Calculated properties

Formula & Case & Functional & Remark & Result \\
\hline
reaction C6H6* → CHCHCHCHCHCH* on W(110) & - & r2SCAN+rVV10//rev-vdW-DF2 & the same calculation in rev-vdW-DF2 missed its lab check & activation barrier from the adsorbed reactant 0.99 eV; energy of the transition state relative to the gas-phase reactant -1.96 eV \\
reaction Rh(acac)(cod)* → Rh(cyclo[CH2CH2CHCHCH2CHCHCH])(acac)* + H* on Rh(111) precovered with 10.2 Si per nm² & 1.57 nm² cell, acac: acetylacetonate, cod: 1,5-cyclooctadiene & RPBE//rev-vdW-DF2 & a bond is so stretched that an adsorbate may be little more than its pieces; an adsorbed state may be short-lived; the barrier may be far too high, as the path may not begin at the reactant's lowest pose; the surface itself rearranges; only an estimate, as no saddle converged & activation barrier from the adsorbed reactant 1.48 eV \\
the reaction CCHCHC(C)CHC* → CCHCHCCHC* + C* on Ru(0001) & - & rev-vdW-DF2 & this method missed its lab check & activation barrier from the adsorbed reactant 0.99 eV \\
splitting of SiCl₃CH₃* into CH₃* and SiCl₃* on the tetragonal MoSi₂(112) surface with silicon as the outermost layer & - & rev-vdW-DF2 & this method missed its lab check; a lower path, on which other bonds change too, may exist & activation barrier from the adsorbed reactant 1.68 eV; energy of the transition state relative to the gas-phase reactant 1.23 eV \\
AlH(CH₃)₂Cl* → AlH(CH₃)₂* + Cl* on the Al-terminated θ-CuAl₂(001) surface & - & RPBE//rev-vdW-DF2 & an adsorbate has partly split & activation barrier from the adsorbed reactant 0.20 eV \\
BBr₃(ads) → BBr₂(ads) + Br(ads) on the Mo(110) surface & - & optB88-vdW//rev-vdW-DF2 & the same calculation in rev-vdW-DF2 missed its lab check; the saddle is mainly another motion than the bond's breaking; a reactant or product has no intact minimum & activation barrier from the adsorbed reactant 0.05 eV; energy of the transition state relative to the gas-phase reactant -0.84 eV \\
the reaction HCHO* → HCO* + H* on Ni/Si-terminated NiSi(010) (axes b < a < c) & - & optB88-vdW//rev-vdW-DF2 & the same calculation in rev-vdW-DF2 missed its lab check & activation barrier from the adsorbed reactant 0.95 eV; energy of the transition state relative to the gas-phase reactant -1.43 eV \\
breakdown of Rh(C₂H₅)(PF₃)₂ already adsorbed on Al/Rh-terminated RhAl(110) into Rh(PF₃)₂* and C₂H₅* & - & RPBE//rev-vdW-DF2 & - & activation barrier from the adsorbed reactant 0.42 eV \\
reaction Si2H6* → 2 SiH3* on Si-terminated C54-TiSi2(111) precovered with 8.8 Si per nm² & slab area 1.36 × 10⁻¹⁴ cm² per cell & RPBE//rev-vdW-DF2 & the reactant is unbound in this method, so this means little & activation barrier from the adsorbed reactant 1.11 eV \\
surface step CoO(acac)* → CoO* + acac* on the Co(0001) surface & acac: acetylacetonate & RPBE//rev-vdW-DF2 & the saddle has no imaginary mode on a rigid slab & activation barrier from the adsorbed reactant 1.79 eV \\
elementary step MoO(NH)(OH)* → MoO(NH)* + OH* on the Mo/N termination of β-Mo₂N(001) & - & r2SCAN+rVV10//rev-vdW-DF2 & the same calculation in rev-vdW-DF2 missed its lab check; the program warned about an electronic state & activation barrier from the adsorbed reactant 0.52 eV \\
CHNH(ads) → HCN(ads) + H(ads) on Si-terminated NbSi₂(10-12) & - & r2SCAN+rVV10//rev-vdW-DF2 & the same calculation in rev-vdW-DF2 missed its lab check; the surface itself rearranges & activation barrier from the adsorbed reactant 1.00 eV \\
reaction Al(CH3CH(CH3)O)* → Al* + CH3CH(CH3)O* on Al-terminated γ-TiAl(110) & - & r2SCAN+rVV10//rev-vdW-DF2 & the same calculation in rev-vdW-DF2 missed its lab check; the saddle has no imaginary mode on a rigid slab; the slab's lower magnetic state isn't used & activation barrier from the adsorbed reactant 0.94 eV \\